Calculated properties

When a two-dimensional (2D) nanosheet of monoclinic lead tin bromide PbSnBr₄ (C2/m, No. 12) (2 layers thick) is calculated with HSE06@PBE, the CBM depth below vacuum is 4.02 eV.